DFT results

Task: estimate the RPBE on rescaled r²SCAN geometries result for brittle cleavage parallel to the (111) crystallographic plane of Cu [Fm-3m, #225] (interlayer spacing 2.06 Å at the cleavage plane) (remark: not checked against measurements).
Answer: relaxed work of separation (both faces together, in the 1×1 cell) 2.23 J/m², rigid work of separation (both faces together, unrelaxed) 2.23 J/m² and peak traction (in rigid separation, estimated at r2SCAN's peak opening) 17.4 GPa

Q: What does r²SCAN+rVV10 on rescaled PBEsol geometries give for cleavage fracture along a (0001) sheet of H_i defects in Co [P6_3/mmc, #194] (2 H per primitive in-plane unit cell (planar density 38.25 × 10¹⁴ cm⁻²), electrically neutral cell, fracture plane between layers originally 1.98 Å apart) (remark: not checked against measurements)?
A: The relaxed work of separation (both faces together) is 1.397 J/m².

Q: What does r²SCAN+rVV10 on r²SCAN geometries give for (111) cleavage through a layer of substitutional Y on Al sites in Al [Fm-3m, #225] (3.63 Y atoms/nm² (1 per 4 primitive surface cells), charge-neutral supercell, cleaved between atomic layers 2.30 Å apart) (remark: not checked against measurements)?
A: The relaxed work of separation (both faces together) is 1.936 J/m².

Task: estimate the PBEsol on rescaled r²SCAN geometries result for cleavage on the (311) plane of TiN [Fm-3m] (with a stepped cut in a cell of 5.18 × 5.98 Å at 107°) (remark: not checked against measurements).
Answer: relaxed work of separation (both faces together, for the lowest structure found in r2SCAN) 5.12 J/m²

Q: What does r²SCAN give for cleavage on the (110) plane of Ru [Fm-3m] (cut between atomic planes 1.34 Å apart) (remark: not checked against measurements)?
A: The relaxed work of separation (both faces together, in the 1×1 cell) is 5.99 J/m², the rigid work of separation (both faces together, unrelaxed) is 6.54 J/m², the peak traction (in rigid separation) is 38.5 GPa, the opening at the peak traction is 0.55 Å and the rigid work of separation per broken bond is 0.69 eV.

Q: What does HSE06 on r²SCAN geometries give for brittle cleavage parallel to the (110) crystallographic plane of Si [Fd-3m, #227] (interlayer spacing 1.92 Å at the cleavage plane) (remark: not checked against measurements)?
A: The relaxed work of separation (both faces together, in the 1×1 cell) is 3.47 J/m².